Crystal, Space group, Method, Remark, Result
CsLiMnTe2, I-4m2, DFT (PBEsol), not the ground state, elastic constant C33 29.85 GPa; elastic constant C44 13.40 GPa; largest atomic spin magnetic moment 4.339 μ_B; Poisson's ratio (Voigt–Reuss–Hill average) 0.243; polycrystalline P-wave velocity 2.848 km s⁻¹; transverse acoustic velocity v_T in polycrystalline form 1.660 km s⁻¹
ordered InP0.8As0.2, R3m, DFT (PBEsol), -, elastic constant C33 120.1 GPa; elastic constant C44 27.11 GPa; Poisson's ratio (Voigt–Reuss–Hill average) 0.292; Vickers hardness H_V from an empirical formula 4.688 GPa; polycrystalline P-wave velocity 4.621 km s⁻¹; transverse acoustic velocity v_T in polycrystalline form 2.504 km s⁻¹
Ti5NbN6, P-3m1, DFT (PBEsol), -, elastic constant C33 514.9 GPa; elastic constant C44 229.0 GPa; Poisson's ratio (Voigt–Reuss–Hill average) 0.242; polycrystalline P-wave velocity 9.608 km s⁻¹; transverse acoustic velocity v_T in polycrystalline form 5.608 km s⁻¹; Debye temperature from elastic constants 874.5 K
KIrTe2, P-3m1, PBEsol0, -, elastic constant C33 66.20 GPa; elastic constant C44 25.58 GPa; Poisson's ratio (Voigt–Reuss–Hill average) 0.254; polycrystalline P-wave velocity 3.629 km s⁻¹; transverse acoustic velocity v_T in polycrystalline form 2.084 km s⁻¹; Debye temperature from elastic constants 229.0 K
Hg2PtCu3, P-3m1, DFT (PBEsol), -, elastic constant C33 306.9 GPa; elastic constant C44 40.84 GPa; transverse acoustic velocity v_T in polycrystalline form 1.697 km s⁻¹; Debye temperature from elastic constants 234.6 K
ScZr2ZnN, P4/mmm, HSE06 hybrid DFT, -, elastic constant C33 256.5 GPa; elastic constant C44 94.18 GPa; Poisson's ratio (Voigt–Reuss–Hill average) 0.215; polycrystalline P-wave velocity 6.741 km s⁻¹; transverse acoustic velocity v_T in polycrystalline form 4.062 km s⁻¹; Debye temperature from elastic constants 519.0 K
Y3As2, R-3m, DFT (PBEsol), -, elastic constant C33 106.2 GPa; elastic constant C44 17.20 GPa; Poisson's ratio (Voigt–Reuss–Hill average) 0.317; polycrystalline P-wave velocity 4.213 km s⁻¹; transverse acoustic velocity v_T in polycrystalline form 2.181 km s⁻¹; Debye temperature from elastic constants 242.6 K
YNiGe, P63/mmc, r2SCAN meta-GGA, doubtful: it relaxed to a cell whose proportions differ from the given one's by over 8%, elastic constant C33 90.35 GPa; elastic constant C44 50.64 GPa; Poisson's ratio (Voigt–Reuss–Hill average) 0.333; polycrystalline P-wave velocity 4.816 km s⁻¹; transverse acoustic velocity v_T in polycrystalline form 2.411 km s⁻¹; Debye temperature from elastic constants 303.5 K